the gas-phase dissociative ionization e⁻ + SiMeI3 → SiI3⁺ + CH3 + 2 e⁻ by CCSD(T)//ωB97X-D3(BJ) (remark: not checked against measurements) → thermochemical threshold E$_{th}$(0 K) 10.81 eV
SiCl-covered Ni/Si-terminated NiSi(111), in-plane cell area 1.16 nm² by r²SCAN+rVV10//rev-vdW-DF2 (remark: not checked against measurements; the surface itself rearranges; at best metastable in rev-vdW-DF2) → adlayer energy of formation normalized per adsorbate, 11.2 adsorbates per nm², reference gases SiH$_{4}$, HCl and H$_{2}$ -0.76 eV